{"compound": "CsCl-type NpAs", "space_group": "Pm-3m", "method": "r²SCAN", "formation energy [eV/atom]": -1.02}
{"compound": "LiGdTe2", "space_group": "R-3m", "method": "HSE", "computed least direct gap [eV]": 1.79, "computed band gap with spin-orbit coupling [eV]": 1.24}
{"compound": "CsNaTcBr6", "space_group": "P-31c, no. 163", "method": "r2SCAN+rVV10 shifted to the HSE06 gap", "refractive index at 589 nm (across c)": 1.97, "refractive index at 589 nm (along c)": 1.95}
{"compound": "La2Cu2GeSi", "space_group": "P-6m2, no. 187", "method": "r²SCAN", "quadrupole coupling size (Ge) [MHz]": 10.2, "highest NQR line (Ge) [MHz]": 1.70, "field gradient Vzz (Si) [×10²¹ V/m²]": -1.14, "field gradient's asymmetry (Si)": 0.00}
{"compound": "C8H7IO", "space_group": "Cc, no. 9", "method": "r2SCAN+rVV10 shifted to the HSE06 gap", "refractive index at long wavelengths": 1.87, "electronic permittivity": 3.48, "refractive index at 589 nm": 1.94, "birefringence at long wavelengths": 0.504, "birefringence at 589 nm": 0.609, "Abbe number": 15}
{"compound": "CaIr2O6", "space_group": "P-31m, no. 162", "method": "HSE", "computed least direct gap [eV]": 1.49}
{"compound": "Hf2Zr6Pd3Ag", "space_group": "P4/mmm, no. 123", "method": "r²SCAN", "nearest neighbours (Hf–Pd) [Å]": 2.85, "nearest neighbours (Zr–Pd) [Å]": 2.90, "nearest neighbours (Zr–Ag) [Å]": 3.03}
{"compound": "Sc2PdSe", "space_group": "Cmcm", "method": "r²SCAN", "mean interband ε2 from 800 to 2500 nm": 18}
{"compound": "SrMg2ZnGa", "space_group": "I4mm, no. 107", "method": "r²SCAN", "states at the Fermi level [per eV per atom]": 0.63}
{"compound": "Pd2InBi", "space_group": "Pbcm, no. 57", "method": "r²SCAN", "electrons per atom (filled shells, Bi 6s)": 1.8, "band centre from the Fermi level (filled shells, Bi 6s) [eV]": -11.04, "electrons per atom (filled shells, Bi 6p)": 3.1, "band centre from the Fermi level (filled shells, Bi 6p) [eV]": -3.23}
{"compound": "Mg2SnBi", "space_group": "P4/mmm, no. 123", "method": "r2SCAN+rVV10", "states at the Fermi level [per eV per atom]": 0.40}
{"compound": "Sc14HfNb", "space_group": "Amm2, no. 38", "method": "r²SCAN", "sizes of spin moments (with spin-orbit coupling, Nb) [μB]": 0.34, "net spin moment (with spin-orbit coupling) [μB per formula unit]": 5.70}
{"compound": "CdMn2Cl6", "space_group": "P-31m, no. 162", "method": "r2SCAN+U+rVV10", "mean spins with what they induce (Mn) [μB]": 5}
{"compound": "Y2Ir4Ga3Al", "space_group": "P-4m2", "method": "r²SCAN", "interband ε2 (0.5 eV)": 50, "interband ε2 (0.75 eV)": 40, "interband ε2 (1 eV)": 25, "interband ε2 (1.25 eV)": 15, "interband ε2 (1.5 eV)": 21, "interband ε2 (2 eV)": 23}
{"compound": "ZrNiSi3", "space_group": "Cmmm, no. 65", "method": "r²SCAN", "bulk modulus [GPa]": 157}
{"compound": "BaIn3Sn2", "space_group": "C2/m, no. 12", "method": "r²SCAN", "permittivity at 633 nm (ε1)": -4.4, "permittivity at 633 nm (ε2)": 29}